Computed values

* CsW2N6 (Fd-3m, #227): PET-MAD-S 1.6 (machine-learned potential) lowest zone-center optical phonon frequency (negative if imaginary) -313.2 1/cm
* TaIrO4 (Cmmm, #65): CHGNet 0.3.0 (machine-learned potential) lowest zone-center optical phonon frequency (negative if imaginary) 36.77 1/cm
* MgZr2O5 (Cmcm, #63): rigid-ion Morse (force field) lowest zone-center optical phonon frequency (negative if imaginary) 64.53 1/cm
* PbCuTiO4 (I4mm): SevenNet-0 (machine-learned potential) lowest zone-center optical phonon frequency (negative if imaginary) -177.9 1/cm
* 2H-gallium antimonide, under uniaxial strain of -0.5% in the [11-20] direction: SevenNet-0 (machine-learned potential) lowest zone-center optical phonon frequency (negative if imaginary) 46.79 1/cm
* Al5As2Sb3 (I-4m2, #119): PBE+D3(BJ) lowest zone-center optical phonon frequency (negative if imaginary) 54.17 1/cm
* LaNiAg (P-62m): PET-OMat-S (machine-learned potential) lowest zone-center optical phonon frequency (negative if imaginary) 72.02 1/cm
* HfTaTi2Si4 (Pm, #6): PET-OMAD-S (machine-learned potential) lowest zone-center optical phonon frequency (negative if imaginary) 118.9 1/cm
* wurtzite indium arsenide (P6_3mc, #186), under biaxial strain of +3% in the (0001) plane: LAK lowest zone-center optical phonon frequency (negative if imaginary) 71.28 1/cm
* InGa2As3 (Imm2, #44): rev-vdW-DF2 (remark: doubtful: the pseudopotential, basis or grid may have caused an error) lowest zone-center optical phonon frequency (negative if imaginary) 69.74 1/cm
* Ta6ZrSiC4 (P-6m2): MACE-MPA-0 (machine-learned potential) lowest zone-center optical phonon frequency (negative if imaginary) 38.02 1/cm
* YAg2B2C (I4/mmm): PET-OMat-S (machine-learned potential) lowest zone-center optical phonon frequency (negative if imaginary) 28.84 1/cm
* CsHgIBr2 (P4/mmm, #123): PBE lowest zone-center optical phonon frequency (negative if imaginary) 13.61 1/cm
* PbSnSSe (Pmm2), -0.75% biaxial strain in the (001) plane: LDA lowest zone-center optical phonon frequency (negative if imaginary) 42.11 1/cm
* GaAlO3 (R32, #155), at p = 5 GPa: PBE lowest zone-center optical phonon frequency (negative if imaginary) 187.5 1/cm
* hexagonal close-packed titanium, under biaxial strain of -2.4% in the (0001) plane: r2SCAN lowest zone-center optical phonon frequency (negative if imaginary) 140.6 1/cm